According to GFN1-xTB (tight binding), TiPd7 in I4/mmm (+2.4% (100) biaxial strain, out-of-plane dimension fixed) has a strain energy per atom of 16.50 meV per atom and an average in-plane stress (σ_xx + σ_yy)/2 (tensile > 0) of 6.688 GPa. At the PBEsol level, MgGa2SiN4 in I-42m (+1.5% isotropic strain within the (001) plane) shows a strain energy per atom of 3.139 meV per atom and an average in-plane stress (σ_xx + σ_yy)/2 (tensile > 0) of 3.070 GPa. According to optB88-vdW, 2H-WSe2 in P63/mmc ([11-20], [0001] shear strain component = +3%) has a strain energy per atom of 0.804 meV per atom and a σ_shear of 0.397 GPa. According to r2SCAN, CeCoGe3 in I4mm (+1% uniaxial strain along [100]) has a strain energy per atom of 0.888 meV per atom and a longitudinal stress in uniaxial tension (+) or compression (−) of 1.556 GPa. According to PBEsol, Al3NPAs in Imm2 (uniaxial strain ∥ [010]: -0.5%) has a strain energy per atom of 0.180 meV per atom and a longitudinal stress in uniaxial tension (+) or compression (−) of -0.688 GPa. According to LDA, Cs2SrPb2Se4 in C2/m (-1.5% biaxial strain in the (001) plane) has a strain energy per atom of 2.414 meV per atom and an average in-plane stress (σ_xx + σ_yy)/2 (tensile > 0) of -0.792 GPa. According to PBEsol, zinc-blende CdS in F-43m (+1% uniaxial strain along [110]) has a strain energy per atom of 0.377 meV per atom and a longitudinal stress in uniaxial tension (+) or compression (−) of 0.495 GPa. According to r2SCAN+D3(BJ), ZnHfN2 in I-42d (+2.4% biaxial strain in the (001) plane) has a strain energy per atom of 6.814 meV per atom and an average in-plane stress (σ_xx + σ_yy)/2 (tensile > 0) of 3.318 GPa. According to r2SCAN, IrSbP in P21/c (+3% (001) biaxial strain, out-of-plane dimension fixed) has a strain energy per atom of 40.62 meV per atom and an average in-plane stress (σ_xx + σ_yy)/2 (tensile > 0) of 10.71 GPa. At the r2SCAN level, Y2Sc2AlN5 in R3m (uniaxial strain ∥ [1-100]: -1%) shows a strain energy per atom of 1.090 meV per atom and a longitudinal stress in uniaxial tension (+) or compression (−) of -2.937 GPa. According to PBEsol, Ge5SSeTe3 in Cm (+2% (001) biaxial strain, out-of-plane dimension fixed) has a strain energy per atom of 5.759 meV per atom and an average in-plane stress (σ_xx + σ_yy)/2 (tensile > 0) of 1.827 GPa. According to r2SCAN, Ga3PAs2 in P3m1 (uniaxial strain ∥ [0001]: +1%) has a strain energy per atom of 0.892 meV per atom and a longitudinal stress in uniaxial tension (+) or compression (−) of 1.525 GPa. According to PET-OMat-S (machine-learned potential), HfFe5 in F-43m (uniaxial strain ∥ [110]: +2.4%) has a strain energy per atom of 4.102 meV per atom and a longitudinal stress in uniaxial tension (+) or compression (−) of 4.215 GPa. At the PBEsol level, SiGe in P21 (-3% strain along [100], no Poisson relaxation) shows a strain energy per atom of 10.26 meV per atom and a longitudinal stress in uniaxial tension (+) or compression (−) of -5.912 GPa. According to LDA, CdMg4O5 in I-4m2 (+6.75% shear strain between [001] and [100]) has a strain energy per atom of 10.41 meV per atom and a σ_shear of 3.997 GPa. At the r2SCAN level, Sc2InN3 in I4/mmm (+2.25% isotropic strain within the (001) plane) shows a strain energy per atom of 12.78 meV per atom and an average in-plane stress (σ_xx + σ_yy)/2 (tensile > 0) of 7.512 GPa. At the PBEsol level, Cd4Zn2SeS3Te2 in C2 (-4.5% isotropic strain within the (001) plane) shows a strain energy per atom of 20.23 meV per atom and an average in-plane stress (σ_xx + σ_yy)/2 (tensile > 0) of -2.867 GPa. According to GFN1-xTB (tight binding), tetragonal Cu2HgI4 (uniaxial strain ∥ [001]: +1.5%) has a strain energy per atom of 0.507 meV per atom and a longitudinal stress in uniaxial tension (+) or compression (−) of 0.325 GPa. At the AM05 level, Bi2O2Se in I4/mmm (-0.5% uniaxial strain along [100]) shows a strain energy per atom of 0.196 meV per atom and a longitudinal stress in uniaxial tension (+) or compression (−) of -0.616 GPa. According to SOGGA, PoO2 in Fm-3m (+1% isotropic strain within the (001) plane) has a strain energy per atom of 2.887 meV per atom and an average in-plane stress (σ_xx + σ_yy)/2 (tensile > 0) of 3.754 GPa. At the PET-OMat-S (machine-learned potential) level, Na2HgSe2 in I4/mmm (+1.6% (001) biaxial strain, out-of-plane dimension fixed) shows a strain energy per atom of 2.052 meV per atom and an average in-plane stress (σ_xx + σ_yy)/2 (tensile > 0) of 0.650 GPa. According to PBEsol, Ga3P2Sb in I-4m2 (+2.4% (001) biaxial strain, out-of-plane dimension fixed) has a strain energy per atom of 11.95 meV per atom and an average in-plane stress (σ_xx + σ_yy)/2 (tensile > 0) of 3.495 GPa. At the bond-order (force field) level, ZnTe in P6422 (+2.4% (11-20) biaxial strain, out-of-plane dimension fixed) (remark: doubtful: it relaxed to a cell whose proportions differ from the given one's by over 8%) shows a strain energy per atom of 14.01 meV per atom and an average in-plane stress (σ_xx + σ_yy)/2 (tensile > 0) of 3.599 GPa. According to PET-OMAD-S (machine-learned potential), Mg3ZnTe4 in P-43m (+4.5% (111) biaxial strain, out-of-plane dimension fixed) has a strain energy per atom of 32.47 meV per atom and an average in-plane stress (σ_xx + σ_yy)/2 (tensile > 0) of 3.295 GPa. According to PBEsol, Mg2SeTe in R3m (-2.4% isotropic strain within the (0001) plane) has a strain energy per atom of 7.797 meV per atom and an average in-plane stress (σ_xx + σ_yy)/2 (tensile > 0) of -1.781 GPa. According to PBEsol, AlSiP in R3m (+2.25% isotropic strain within the (11-20) plane) has a strain energy per atom of 11.60 meV per atom and an average in-plane stress (σ_xx + σ_yy)/2 (tensile > 0) of 3.989 GPa. According to LDA, Cd2Hg2ZnSe5 in Cm (-1.5% biaxial strain in the (001) plane) has a strain energy per atom of 2.059 meV per atom and an average in-plane stress (σ_xx + σ_yy)/2 (tensile > 0) of -0.835 GPa. At the vdW-DF3-opt1 level, Tl2ZrCl4IBr in Cm (+4.5% isotropic strain within the (001) plane) shows a strain energy per atom of 10.07 meV per atom and an average in-plane stress (σ_xx + σ_yy)/2 (tensile > 0) of 1.103 GPa. According to EAM (force field), MoSi2-type Au2Al in I4/mmm (+1% biaxial strain in the (001) plane) has a strain energy per atom of 0.803 meV per atom and an average in-plane stress (σ_xx + σ_yy)/2 (tensile > 0) of 0.777 GPa. At the mBEEF level, zinc blende CdSe in F-43m (uniaxial strain ∥ [110]: +1%) shows a strain energy per atom of 0.321 meV per atom and a longitudinal stress in uniaxial tension (+) or compression (−) of 0.519 GPa. At the PET-OMAD-S (machine-learned potential) level, Zr2S in P63/mmc (uniaxial strain ∥ [0001]: +1.5%) shows a strain energy per atom of 2.059 meV per atom and a longitudinal stress in uniaxial tension (+) or compression (−) of 2.275 GPa. According to PET-MAD-S 1.6 (machine-learned potential), Cu2AlBSe4 in I-4 (+3% strain along [001], no Poisson relaxation) has a strain energy per atom of 5.582 meV per atom and a longitudinal stress in uniaxial tension (+) or compression (−) of 3.063 GPa.